Computed values

| Crystal | Space group | System | Functional | Result |
|---|---|---|---|---|
| cubic Au1 Nb3 | No. 223 | - | PBE | density of states within about 0.2 eV of the Fermi level 1.444 states/eV per atom |
| WSeTe | P63mc | -2.25% biaxial strain in the (0001) plane | r2SCAN+D3(BJ)-ATM | lowest optical phonon at the zone centre (negative if imaginary) 21.22 cm⁻¹; mean electronic relative permittivity 13.06 |